First-principles data

Task: estimate the MACE-MPA-0 (machine-learned potential) result for Al substituting for Sn (Al_Sn) (site 1 of 3) in Ba2Ir3AgSn4 (space group C222) (substituted fraction x = 1/12).
Answer: ΔE_sub -0.25 eV